Relaxed structures from a DFT study of the reaction N-InMe(NH2)* + NH3 → N-In(NH2)2* + CH4 (co-reactant's ligand exchange; following N-H* + InMe3 → N-InMe2* + CH4 and then N-InMe2* + NH3 → N-InMe(NH2)* + CH4; the grafted In is bonded to one N and two NH2 of the surface) on β-Si3N4(0001) with 6.0 NH2 and 6.0 NH per nm²

They can include metastable forms, forms that only their symmetry keeps from distorting, and reference structures, such as a clean host or a free molecule. Many lattices were held, and may come from another functional. Learned potentials proposed many of the starting structures, and made any amorphous part.

A slab (1 C, 49 H, 1 In, 70 N and 45 Si atoms), relaxed in r2SCAN+rVV10 with the first 60 atoms held:
166
Lattice="13.1581 0 0 -6.5791 11.3953 0 0 0 25" pbc="T T F"
H 10.907 0.976 6
H 6.859 1.361 6
H 1.971 1.461 6
H 4.328 4.775 6
H 0.28 5.159 6
H 8.55 5.26 6
H -2.251 8.573 6
H 6.859 8.958 6
H 1.971 9.058 6
H 4.546 1.866 6.36
H -0.657 2.727 6.36
H 9.268 3.005 6.359
H -2.033 5.664 6.36
H 5.922 6.525 6.36
H 2.69 6.803 6.359
H 4.546 9.463 6.36
H -0.657 10.323 6.36
H -3.89 10.602 6.359
N 8.772 0 7.197
Si 10.487 0.212 7.197
Si 7.731 1.378 7.197
Si 1.52 2.207 7.197
N -0.203 2.392 7.197
N 4.609 2.426 7.197
N 8.752 2.779 7.197
N 2.193 3.798 7.197
Si 3.908 4.011 7.197
Si 1.152 5.177 7.197
Si 8.099 6.006 7.197
N -1.97 6.225 7.197
N 6.376 6.19 7.197
N 2.173 6.577 7.197
N -4.386 7.597 7.197
Si -2.672 7.809 7.197
Si 7.731 8.975 7.197
Si 1.52 9.804 7.197
N -0.203 9.989 7.197
N 4.609 10.023 7.197
N -4.406 10.375 7.197
N 4.386 0 8.649
N 10.985 1.02 8.649
N 1.97 1.372 8.649
N 6.782 1.406 8.649
Si 5.059 1.591 8.649
Si -1.152 2.42 8.649
Si 9.251 3.586 8.649
N -2.193 3.798 8.649
N 4.406 4.818 8.649
N 0.203 5.205 8.649
N 8.549 5.171 8.649
Si -1.52 5.39 8.649
Si 5.427 6.218 8.649
Si 2.672 7.384 8.649
N 4.386 7.597 8.649
N -2.173 8.617 8.649
N 1.97 8.969 8.649
N 6.782 9.003 8.649
Si 5.059 9.188 8.649
Si -1.152 10.017 8.649
Si -3.908 11.183 8.649
Si 10.492 0.194 10.097
Si 7.738 1.385 10.095
Si 1.507 2.207 10.108
N -0.219 2.395 10.086
N 4.618 2.41 10.099
N 8.75 2.794 10.093
N 2.194 3.798 10.124
Si 3.914 3.997 10.103
Si 1.161 5.187 10.099
Si 8.084 6.009 10.101
N -1.959 6.22 10.093
N 6.36 6.186 10.097
N 2.188 6.583 10.089
N -4.382 7.597 10.136
Si -2.661 7.806 10.106
Si 7.74 8.987 10.102
Si 1.503 9.801 10.097
N -0.221 9.989 10.104
N 4.626 10.009 10.096
N -4.396 10.388 10.1
N 2.192 11.394 10.125
N 10.984 1.005 11.544
Si -1.185 2.42 11.528
Si 9.236 3.607 11.55
Si -1.5 5.387 11.548
Si 2.675 7.393 11.548
N 1.985 8.971 11.53
N 1.944 1.382 11.568
N 6.794 1.413 11.554
Si 5.07 1.577 11.555
N 10.948 3.81 11.623
N 4.424 4.78 11.565
N 0.215 5.219 11.55
N 8.521 5.178 11.561
Si 5.418 6.194 11.562
N 4.394 7.587 11.649
N -2.168 8.608 11.57
N 6.803 9.006 11.559
Si 5.082 9.177 11.556
Si -1.132 10.009 11.603
Si -3.912 11.208 11.559
N -2.191 11.392 11.651
N -0.208 2.453 12.904
N 8.762 2.717 12.935
N -2.011 6.247 12.939
N 2.177 6.505 12.922
N 4.589 10.047 12.94
N -4.397 10.317 12.935
Si 10.498 0.221 13.009
Si 7.759 1.335 12.979
Si 1.468 2.209 13.041
N 4.566 2.425 12.961
Si 3.887 4.003 13.023
Si 1.149 5.143 13.013
Si 8.111 6.008 13.024
N 6.419 6.214 12.95
Si -2.691 7.81 13
Si 7.724 8.969 13.026
Si 1.535 9.784 12.993
N -0.141 10.004 12.973
N 2.192 3.777 13.151
N -4.389 7.601 13.191
N 2.214 11.377 13.165
H 9.543 2.642 13.592
H -0.547 3.118 13.597
H -2.45 5.611 13.608
H 2.933 6.459 13.607
H 6.075 6.898 13.626
H 4.113 9.419 13.595
H 4.213 1.776 13.667
H -3.904 10.614 13.771
N 10.91 1.134 14.421
H 6.088 2.097 14.43
N 4.321 4.901 14.431
N 0.167 5.052 14.421
N 8.693 5.174 14.423
N 2.188 8.947 14.361
N 6.736 8.909 14.437
N 1.634 1.422 14.542
N 6.788 1.354 14.46
H 8.416 4.207 14.525
H 1.884 7.991 14.495
N -2.133 8.547 14.532
H 1.068 0.579 14.582
H 11.879 1.392 14.556
H 5.295 5.126 14.577
H -0.549 5.732 14.616
H 6.023 9.616 14.553
H -1.325 8.011 14.844
H 2.566 1.171 14.901
In -0.817 10.598 14.899
H 0.576 4.64 15.247
H -2.855 8.411 15.237
H 2.136 9.462 15.23
H 10.508 0.768 15.275
H 7.403 1.516 15.254
H 3.864 4.605 15.284
H 8.59 5.684 15.291
H 7.199 8.68 15.306
N 4.056 0.307 15.512
H -3.113 11.103 16.089
H 4.405 1.002 16.173
H 0.475 8.919 16.737
C 0.237 9.986 16.72
H 1.173 10.538 16.859
H -0.402 10.206 17.58

A slab (1 C, 49 H, 1 In, 70 N and 45 Si atoms), relaxed in r2SCAN+rVV10 with the first 60 atoms held:
166
Lattice="13.1581 0 0 -6.5791 11.3953 0 0 0 25" pbc="T T F"
H 10.907 0.976 6
H 6.859 1.361 6
H 1.971 1.461 6
H 4.328 4.775 6
H 0.28 5.159 6
H 8.55 5.26 6
H -2.251 8.573 6
H 6.859 8.958 6
H 1.971 9.058 6
H 4.546 1.866 6.36
H -0.657 2.727 6.36
H 9.268 3.005 6.359
H -2.033 5.664 6.36
H 5.922 6.525 6.36
H 2.69 6.803 6.359
H 4.546 9.463 6.36
H -0.657 10.323 6.36
H -3.89 10.602 6.359
N 8.772 0 7.197
Si 10.487 0.212 7.197
Si 7.731 1.378 7.197
Si 1.52 2.207 7.197
N -0.203 2.392 7.197
N 4.609 2.426 7.197
N 8.752 2.779 7.197
N 2.193 3.798 7.197
Si 3.908 4.011 7.197
Si 1.152 5.177 7.197
Si 8.099 6.006 7.197
N -1.97 6.225 7.197
N 6.376 6.19 7.197
N 2.173 6.577 7.197
N -4.386 7.597 7.197
Si -2.672 7.809 7.197
Si 7.731 8.975 7.197
Si 1.52 9.804 7.197
N -0.203 9.989 7.197
N 4.609 10.023 7.197
N -4.406 10.375 7.197
N 4.386 0 8.649
N 10.985 1.02 8.649
N 1.97 1.372 8.649
N 6.782 1.406 8.649
Si 5.059 1.591 8.649
Si -1.152 2.42 8.649
Si 9.251 3.586 8.649
N -2.193 3.798 8.649
N 4.406 4.818 8.649
N 0.203 5.205 8.649
N 8.549 5.171 8.649
Si -1.52 5.39 8.649
Si 5.427 6.218 8.649
Si 2.672 7.384 8.649
N 4.386 7.597 8.649
N -2.173 8.617 8.649
N 1.97 8.969 8.649
N 6.782 9.003 8.649
Si 5.059 9.188 8.649
Si -1.152 10.017 8.649
Si -3.908 11.183 8.649
N 8.773 0.001 10.127
Si 10.494 0.198 10.099
Si 7.739 1.387 10.096
Si 1.51 2.202 10.109
N -0.218 2.395 10.094
N 4.617 2.413 10.098
N 8.756 2.793 10.094
N 2.192 3.795 10.128
Si 3.912 3.998 10.102
Si 1.159 5.186 10.099
Si 8.083 6.007 10.099
N -1.959 6.223 10.096
N 6.359 6.181 10.096
N 2.185 6.582 10.089
N -4.384 7.595 10.125
Si -2.666 7.809 10.104
Si 7.736 8.982 10.097
Si 1.505 9.803 10.096
N -0.219 9.987 10.101
N 4.62 10.011 10.092
N -4.394 10.381 10.1
N 10.992 1.009 11.549
Si -1.176 2.424 11.545
Si 2.671 7.396 11.546
N 1.982 8.973 11.529
N 6.785 8.975 11.539
Si 5.074 9.172 11.547
N 4.393 0 11.634
N 1.954 1.373 11.572
N 6.794 1.417 11.554
Si 5.07 1.579 11.555
Si 9.241 3.606 11.552
N -2.203 3.817 11.641
N 4.419 4.783 11.563
N 0.212 5.224 11.552
N 8.523 5.175 11.556
Si -1.504 5.402 11.556
Si 5.415 6.196 11.559
N 4.387 7.584 11.644
N -2.187 8.626 11.565
Si -1.132 10.014 11.597
Si -3.904 11.185 11.566
N -0.194 2.463 12.934
N 8.762 2.719 12.937
N 2.178 6.517 12.927
N 4.583 10.044 12.932
Si 10.491 0.215 13.004
Si 7.756 1.337 12.981
Si 1.489 2.214 13.021
N 4.565 2.43 12.958
Si 3.892 4.006 13.023
Si 1.153 5.157 13.006
Si 8.106 6.011 13.012
N 6.411 6.205 12.951
N -2.006 6.276 12.95
Si -2.708 7.836 13.001
Si 7.713 8.973 13.005
Si 1.529 9.786 12.992
N -0.145 10.003 12.968
N -4.406 10.32 12.954
N 2.191 3.79 13.144
N 8.754 7.604 13.151
N 2.21 11.377 13.156
H 9.539 2.643 13.597
H -0.507 3.189 13.581
H -2.46 5.64 13.611
H 2.937 6.47 13.608
H 6.077 6.9 13.621
H 4.115 9.414 13.591
H 4.284 1.797 13.71
H -4.6 11.004 13.705
N 10.906 1.13 14.415
N 1.743 1.289 14.443
N 4.321 4.901 14.436
N 0.155 5.067 14.416
N 8.702 5.191 14.414
N 6.726 8.912 14.419
N 2.186 8.957 14.364
N 6.805 1.338 14.47
H 11.877 1.4 14.497
H 6.118 2.09 14.492
H 8.427 4.224 14.524
H -0.541 5.786 14.549
H 1.869 8.008 14.509
N -2.213 8.593 14.545
H 6.032 9.639 14.533
H 5.296 5.131 14.569
H 2.673 1.196 14.886
In -0.865 10.572 14.883
H -1.574 7.963 15.026
H 1.025 1.416 15.143
H -3.039 8.677 15.131
H 2.126 9.483 15.225
H 10.556 0.735 15.28
H 7.437 1.452 15.259
H 3.891 4.569 15.29
H 0.644 4.844 15.273
H 8.596 5.707 15.279
H 7.219 8.726 15.282
N 4.14 0.434 15.593
H -3.127 11.238 16.06
H 4.573 0.953 16.357
H 0.433 8.831 16.667
C 0.17 9.892 16.7
H 1.088 10.456 16.899
H -0.497 10.051 17.554

A slab (1 C, 49 H, 1 In, 70 N and 45 Si atoms), relaxed in r2SCAN+rVV10 with the first 60 atoms held:
166
Lattice="13.1581 0 0 -6.5791 11.3953 0 0 0 25" pbc="T T F"
H 10.907 0.976 6
H 6.859 1.361 6
H 1.971 1.461 6
H 4.328 4.775 6
H 0.28 5.159 6
H 8.55 5.26 6
H -2.251 8.573 6
H 6.859 8.958 6
H 1.971 9.058 6
H 4.546 1.866 6.36
H -0.657 2.727 6.36
H 9.268 3.005 6.359
H -2.033 5.664 6.36
H 5.922 6.525 6.36
H 2.69 6.803 6.359
H 4.546 9.463 6.36
H -0.657 10.323 6.36
H -3.89 10.602 6.359
N 8.772 0 7.197
Si 10.487 0.212 7.197
Si 7.731 1.378 7.197
Si 1.52 2.207 7.197
N -0.203 2.392 7.197
N 4.609 2.426 7.197
N 8.752 2.779 7.197
N 2.193 3.798 7.197
Si 3.908 4.011 7.197
Si 1.152 5.177 7.197
Si 8.099 6.006 7.197
N -1.97 6.225 7.197
N 6.376 6.19 7.197
N 2.173 6.577 7.197
N -4.386 7.597 7.197
Si -2.672 7.809 7.197
Si 7.731 8.975 7.197
Si 1.52 9.804 7.197
N -0.203 9.989 7.197
N 4.609 10.023 7.197
N -4.406 10.375 7.197
N 4.386 0 8.649
N 10.985 1.02 8.649
N 1.97 1.372 8.649
N 6.782 1.406 8.649
Si 5.059 1.591 8.649
Si -1.152 2.42 8.649
Si 9.251 3.586 8.649
N -2.193 3.798 8.649
N 4.406 4.818 8.649
N 0.203 5.205 8.649
N 8.549 5.171 8.649
Si -1.52 5.39 8.649
Si 5.427 6.218 8.649
Si 2.672 7.384 8.649
N 4.386 7.597 8.649
N -2.173 8.617 8.649
N 1.97 8.969 8.649
N 6.782 9.003 8.649
Si 5.059 9.188 8.649
Si -1.152 10.017 8.649
Si -3.908 11.183 8.649
N 8.77 -0.001 10.122
Si 10.491 0.195 10.098
Si 7.737 1.385 10.096
Si 1.505 2.209 10.097
N -0.219 2.393 10.09
N 4.615 2.41 10.097
N 8.751 2.793 10.093
N 2.194 3.798 10.131
Si 3.915 3.998 10.102
Si 1.162 5.189 10.099
Si 8.086 6.007 10.102
N -1.961 6.215 10.093
N 6.362 6.189 10.094
N 2.186 6.585 10.09
N -4.382 7.597 10.137
Si -2.66 7.805 10.108
Si 7.739 8.985 10.102
Si 1.5 9.802 10.1
N -0.225 9.991 10.109
N 4.625 10.01 10.094
N -4.396 10.387 10.098
N 10.988 0.999 11.549
Si -1.175 2.405 11.541
Si -1.504 5.372 11.541
Si 2.672 7.405 11.547
N 1.969 8.974 11.536
N 1.95 1.378 11.551
N 6.789 1.417 11.553
Si 5.069 1.581 11.556
Si 9.237 3.599 11.554
N 10.954 3.793 11.63
N 4.424 4.792 11.558
N 0.214 5.216 11.551
N 8.525 5.174 11.56
Si 5.418 6.206 11.556
N 4.392 7.595 11.643
N -2.166 8.6 11.576
N 6.801 9.014 11.559
Si 5.078 9.185 11.559
Si -1.129 10.004 11.616
Si -3.907 11.2 11.554
N -2.192 11.391 11.663
N -0.177 2.434 12.918
N 8.752 2.716 12.939
N -2.026 6.217 12.929
N 6.421 6.223 12.942
N 2.187 6.511 12.919
N 4.581 10.046 12.944
N -4.407 10.321 12.936
Si 10.483 0.216 13.012
Si 7.745 1.334 12.985
Si 1.51 2.222 12.998
N 4.563 2.44 12.953
Si 3.899 4.021 13.018
Si 1.149 5.161 13.01
Si 8.112 6.006 13.022
Si -2.684 7.786 13.003
Si 7.722 8.961 13.026
Si 1.521 9.783 13.014
N -0.16 10.005 13.003
N 2.195 3.796 13.17
N -4.385 7.599 13.19
N 2.2 11.38 13.151
H 4.091 1.811 13.606
H 9.531 2.638 13.599
H -0.514 3.103 13.611
H -2.474 5.583 13.594
H 2.946 6.464 13.6
H 6.082 6.91 13.618
H 4.09 9.422 13.596
H -3.77 10.463 13.713
N 10.895 1.133 14.42
N 2.012 1.39 14.41
N 4.338 4.921 14.424
N 0.151 5.087 14.418
N 8.686 5.172 14.422
N 6.734 8.894 14.435
N 2.212 8.964 14.367
N 6.763 1.348 14.458
H 6.101 2.122 14.471
H 8.41 4.205 14.528
H -0.582 5.774 14.518
H 1.932 8 14.488
N -2.113 8.498 14.521
H 1.607 0.484 14.595
H 11.874 1.342 14.565
H 5.313 5.152 14.554
H 6.013 9.594 14.551
H -1.237 8.05 14.783
In -0.929 10.664 14.896
H 2.051 9.493 15.226
H 10.471 0.773 15.267
H 7.372 1.397 15.273
H 2.047 1.945 15.253
H 3.904 4.618 15.285
H 0.639 4.924 15.289
H 8.597 5.684 15.29
H -2.779 8.317 15.268
H 7.204 8.677 15.304
H -3.525 10.96 15.931
H 3.951 1.064 16.222
C -2.546 11.373 16.176
N 0.48 10.07 16.398
H 0.568 9.062 16.504
H -2.257 10.997 17.162
H 0.132 10.39 17.3

A slab (1 C, 49 H, 1 In, 70 N and 45 Si atoms), relaxed in r2SCAN+rVV10 with the first 60 atoms held:
166
Lattice="13.1581 0 0 -6.5791 11.3953 0 0 0 25" pbc="T T F"
H 10.907 0.976 6
H 6.859 1.361 6
H 1.971 1.461 6
H 4.328 4.775 6
H 0.28 5.159 6
H 8.55 5.26 6
H -2.251 8.573 6
H 6.859 8.958 6
H 1.971 9.058 6
H 4.546 1.866 6.36
H -0.657 2.727 6.36
H 9.268 3.005 6.359
H -2.033 5.664 6.36
H 5.922 6.525 6.36
H 2.69 6.803 6.359
H 4.546 9.463 6.36
H -0.657 10.323 6.36
H -3.89 10.602 6.359
N 8.772 0 7.197
Si 10.487 0.212 7.197
Si 7.731 1.378 7.197
Si 1.52 2.207 7.197
N -0.203 2.392 7.197
N 4.609 2.426 7.197
N 8.752 2.779 7.197
N 2.193 3.798 7.197
Si 3.908 4.011 7.197
Si 1.152 5.177 7.197
Si 8.099 6.006 7.197
N -1.97 6.225 7.197
N 6.376 6.19 7.197
N 2.173 6.577 7.197
N -4.386 7.597 7.197
Si -2.672 7.809 7.197
Si 7.731 8.975 7.197
Si 1.52 9.804 7.197
N -0.203 9.989 7.197
N 4.609 10.023 7.197
N -4.406 10.375 7.197
N 4.386 0 8.649
N 10.985 1.02 8.649
N 1.97 1.372 8.649
N 6.782 1.406 8.649
Si 5.059 1.591 8.649
Si -1.152 2.42 8.649
Si 9.251 3.586 8.649
N -2.193 3.798 8.649
N 4.406 4.818 8.649
N 0.203 5.205 8.649
N 8.549 5.171 8.649
Si -1.52 5.39 8.649
Si 5.427 6.218 8.649
Si 2.672 7.384 8.649
N 4.386 7.597 8.649
N -2.173 8.617 8.649
N 1.97 8.969 8.649
N 6.782 9.003 8.649
Si 5.059 9.188 8.649
Si -1.152 10.017 8.649
Si -3.908 11.183 8.649
Si 10.492 0.195 10.097
Si 7.738 1.385 10.095
Si 1.507 2.207 10.108
N -0.219 2.396 10.086
N 4.618 2.41 10.099
N 8.75 2.794 10.093
N 2.194 3.797 10.125
Si 3.913 3.997 10.103
Si 1.161 5.186 10.099
Si 8.084 6.009 10.101
N -1.96 6.22 10.094
N 6.36 6.186 10.097
N 2.188 6.582 10.089
N -4.382 7.597 10.135
Si -2.661 7.806 10.105
Si 7.74 8.987 10.102
Si 1.503 9.801 10.097
N -0.221 9.989 10.105
N 4.625 10.009 10.095
N -4.396 10.388 10.1
N 2.192 11.394 10.125
N 10.984 1.006 11.544
Si -1.185 2.42 11.528
Si 9.236 3.606 11.55
N 0.215 5.219 11.55
Si -1.5 5.387 11.548
Si 2.675 7.393 11.548
N 1.986 8.971 11.53
N 1.943 1.382 11.568
N 6.794 1.412 11.554
Si 5.07 1.577 11.556
N 10.948 3.81 11.624
N 4.424 4.78 11.565
N 8.521 5.177 11.561
Si 5.418 6.194 11.562
N 4.394 7.587 11.649
N -2.169 8.609 11.57
N 6.803 9.006 11.558
Si 5.082 9.177 11.555
Si -1.132 10.009 11.603
Si -3.912 11.208 11.559
N -2.191 11.392 11.652
N -0.208 2.454 12.904
N 8.762 2.716 12.936
N -2.011 6.248 12.939
N 2.177 6.505 12.922
N 4.59 10.047 12.94
N -4.398 10.317 12.935
Si 10.499 0.221 13.009
Si 7.759 1.333 12.979
Si 1.468 2.209 13.041
N 4.566 2.425 12.961
Si 3.887 4.002 13.023
Si 1.149 5.143 13.012
Si 8.111 6.007 13.023
N 6.418 6.213 12.951
Si -2.692 7.81 13
Si 7.723 8.968 13.026
Si 1.536 9.784 12.993
N -0.14 10.003 12.973
N 2.192 3.776 13.151
N 8.768 7.6 13.19
N 2.215 11.377 13.164
H 9.543 2.64 13.591
H -0.546 3.12 13.596
H -2.447 5.611 13.609
H 2.933 6.46 13.607
H 6.074 6.898 13.625
H 4.115 9.418 13.595
H 4.213 1.775 13.667
H -3.903 10.612 13.77
N 10.912 1.134 14.421
H 6.086 2.09 14.431
N 4.321 4.9 14.432
N 0.166 5.052 14.421
N 8.694 5.173 14.421
N 2.189 8.947 14.361
N 6.737 8.907 14.437
N 1.633 1.422 14.543
N 6.789 1.351 14.461
H 8.418 4.205 14.523
H 1.883 7.993 14.499
N -2.139 8.548 14.531
H 1.07 0.578 14.581
H 11.881 1.393 14.554
H 5.296 5.124 14.577
H -0.543 5.74 14.617
H 6.024 9.613 14.56
H -1.334 8.011 14.849
H 2.565 1.173 14.901
In -0.817 10.595 14.899
H 0.581 4.648 15.247
H -2.864 8.416 15.233
H 2.142 9.465 15.228
H 10.511 0.768 15.276
H 7.404 1.516 15.255
H 3.865 4.601 15.284
H 8.594 5.681 15.29
H 7.196 8.663 15.304
N 4.061 0.313 15.51
H -3.109 11.113 16.091
H 4.412 1.01 16.166
H 0.453 8.877 16.715
C 0.218 9.945 16.718
H 1.154 10.491 16.879
H -0.429 10.151 17.576

A slab (1 C, 52 H, 1 In, 71 N and 45 Si atoms), relaxed in r2SCAN+rVV10 with the first 60 atoms held:
170
Lattice="13.1581 0 0 -6.5791 11.3953 0 0 0 25" pbc="T T F"
H 10.907 0.976 6
H 6.859 1.361 6
H 1.971 1.461 6
H 4.328 4.775 6
H 0.28 5.159 6
H 8.55 5.26 6
H -2.251 8.573 6
H 6.859 8.958 6
H 1.971 9.058 6
H 4.546 1.866 6.36
H -0.657 2.727 6.36
H 9.268 3.005 6.359
H -2.033 5.664 6.36
H 5.922 6.525 6.36
H 2.69 6.803 6.359
H 4.546 9.463 6.36
H -0.657 10.323 6.36
H -3.89 10.602 6.359
N 8.772 0 7.197
Si 10.487 0.212 7.197
Si 7.731 1.378 7.197
Si 1.52 2.207 7.197
N -0.203 2.392 7.197
N 4.609 2.426 7.197
N 8.752 2.779 7.197
N 2.193 3.798 7.197
Si 3.908 4.011 7.197
Si 1.152 5.177 7.197
Si 8.099 6.006 7.197
N -1.97 6.225 7.197
N 6.376 6.19 7.197
N 2.173 6.577 7.197
N -4.386 7.597 7.197
Si -2.672 7.809 7.197
Si 7.731 8.975 7.197
Si 1.52 9.804 7.197
N -0.203 9.989 7.197
N 4.609 10.023 7.197
N -4.406 10.375 7.197
N 4.386 0 8.649
N 10.985 1.02 8.649
N 1.97 1.372 8.649
N 6.782 1.406 8.649
Si 5.059 1.591 8.649
Si -1.152 2.42 8.649
Si 9.251 3.586 8.649
N -2.193 3.798 8.649
N 4.406 4.818 8.649
N 0.203 5.205 8.649
N 8.549 5.171 8.649
Si -1.52 5.39 8.649
Si 5.427 6.218 8.649
Si 2.672 7.384 8.649
N 4.386 7.597 8.649
N -2.173 8.617 8.649
N 1.97 8.969 8.649
N 6.782 9.003 8.649
Si 5.059 9.188 8.649
Si -1.152 10.017 8.649
Si -3.908 11.183 8.649
Si 10.489 0.193 10.095
Si 7.738 1.385 10.094
Si 1.509 2.208 10.105
N -0.218 2.396 10.085
N 4.616 2.411 10.097
N 8.751 2.793 10.091
N 2.193 3.799 10.124
Si 3.913 3.997 10.102
Si 1.16 5.188 10.099
Si 8.086 6.011 10.099
N -1.959 6.22 10.097
N 6.361 6.188 10.096
N 2.187 6.584 10.091
N -4.381 7.599 10.134
Si -2.659 7.808 10.112
Si 7.74 8.986 10.101
Si 1.501 9.799 10.099
N -0.222 9.988 10.106
N 4.625 10.008 10.096
N -4.396 10.387 10.099
N 2.191 11.392 10.124
N 10.978 1.006 11.541
N 6.794 1.414 11.55
Si -1.189 2.419 11.519
Si 9.236 3.607 11.547
N 1.985 8.972 11.535
N 1.945 1.38 11.563
Si 5.071 1.574 11.551
N 10.949 3.812 11.628
N 4.425 4.781 11.562
N 0.214 5.218 11.552
N 8.524 5.179 11.557
Si -1.501 5.392 11.554
Si 5.418 6.195 11.561
Si 2.672 7.392 11.552
N -2.162 8.604 11.581
N 6.803 9.004 11.558
Si 5.082 9.176 11.556
Si -1.131 10.008 11.607
Si -3.911 11.205 11.557
N -2.192 11.391 11.648
N 4.392 7.587 11.651
N -0.203 2.439 12.888
N 8.764 2.716 12.93
N 6.42 6.21 12.949
N 2.173 6.5 12.925
N 4.588 10.049 12.94
N -4.402 10.321 12.935
Si 10.494 0.222 13.008
Si 7.751 1.34 12.981
Si 1.475 2.205 13.033
N 4.564 2.423 12.952
Si 3.894 4 13.02
Si 1.156 5.13 13.011
Si 8.113 6.011 13.017
N -2.01 6.242 12.961
Si -2.674 7.819 13.03
Si 7.729 8.964 13.023
Si 1.532 9.789 12.998
N -0.14 10.014 12.975
N 2.201 3.768 13.141
N -4.382 7.598 13.182
N 2.211 11.383 13.174
H 9.54 2.652 13.591
H -0.608 3.007 13.622
H -2.521 5.614 13.588
H 2.929 6.454 13.61
H 6.076 6.893 13.625
H 4.115 9.421 13.598
H 4.223 1.773 13.663
H -3.9 10.616 13.767
N 10.922 1.128 14.425
N 6.763 1.382 14.437
H 6.086 2.142 14.407
N 4.322 4.894 14.43
N 8.699 5.169 14.412
N 2.171 8.939 14.367
N 6.738 8.899 14.433
N 1.617 1.428 14.544
H 8.404 4.209 14.525
N 0.24 5.085 14.471
H -0.704 5.443 14.469
H 1.873 7.978 14.474
H 1.064 0.576 14.563
H 11.905 1.296 14.595
H 5.295 5.117 14.587
N -2.174 8.585 14.562
H 6.024 9.603 14.556
H 2.548 1.169 14.906
In -0.825 10.577 14.905
H 0.356 4.264 15.05
H -1.522 7.981 15.094
H -2.999 8.656 15.153
H 2.107 9.444 15.24
H 10.474 0.777 15.264
H 7.355 1.492 15.256
H 3.847 4.612 15.277
H 8.622 5.687 15.278
H 7.188 8.645 15.301
N 4.014 0.254 15.503
H 0.255 6.532 15.907
H -3.163 11.043 16.064
H 4.342 0.947 16.176
N -0.205 7.257 16.465
H 0.467 8 16.617
H 1.459 10.772 16.561
C 0.392 10.603 16.744
H 6.601 0.088 17.283
H -0.412 6.857 17.374
H 0.288 9.758 17.426
